DFT results

At the DFT-PBEsol level, a (010)-oriented CoNiSi2 surface in No. 31 (10.4 Å slab) shows a computed band gap of 0.00 eV.
According to PET-MAD-S 1.6 (machine-learned potential), As substituting for Ge (site 1 of 2) in 4H-Ge in P63/mmc (1 in 32) has a substitution energy of 0.41 eV.
According to DFT (LDA), a (010)-oriented Cs2ZrPAs surface in No. 71 (10.7 Å slab) (remark: doubtful: it includes the strain energy of another functional's geometry) has a surface energy of 0.38 J/m2.
At the HSE06@PBE level, a (11-20)-oriented PbSnSTe surface in No. 160 (4.4 Å slab) shows a computed smallest direct gap of 1.926 eV.
At the DFT-PBE level, the (10-10) surface of CrFeTe2 in P-3m1 (10.4 Å film) (remark: doubtful: it includes the strain energy of another functional's geometry) shows a surface energy of 0.61 J/m2.
According to DFT-PBE, a neutral V_{As} center in LiGaAsI in No. 160 (28-atom supercell) has a mean outward shift of the defect site's first shell of neighbours of 0.017 Å and a largest shift of a host atom of 0.690 Å.
According to PW91, a Sb_{Ge} center (site 1 of 4) in SnGe4Si7 in No. 1 (substitution level 1/8) (remark: doubtful: it includes the strain energy of another functional's geometry) has a substitution energy of 0.90 eV.
At the DFT-PBEsol level, a (100)-oriented K2HgO2 surface in No. 139 (5.8 Å slab) shows an ionization energy of 3.09 eV.
At the DFT-PBE level, H substituting for O (next to 4 Li and 2 Ti) in LiTiO2 in P4/mmm (1 in 16) shows a density of states within about 0.4 eV of the Fermi level of 0.344 states/eV per atom.
According to DFT-PBE, the (001) surface of monoclinic InGaO3 in C2/m (5.9 Å film) has an electron affinity of 5.91 eV.
According to rev-vdW-DF2, WMoSTe3 in No. 164 has a lattice constant a of 3.441 Å and a lattice constant c of 27.38 Å.
According to DFT-PBEsol, a Sn_{In} center (4-fold site) in InAlO3 in No. 8 (x_Sn = 16.7%) has a lattice constant a of 12.08 Å, a lattice constant b of 3.141 Å, a lattice constant c of 5.951 Å, a mean distance from the doped site to its 4 nearest neighbours of 2.042 Å and a change in volume per atom of 0.610 %.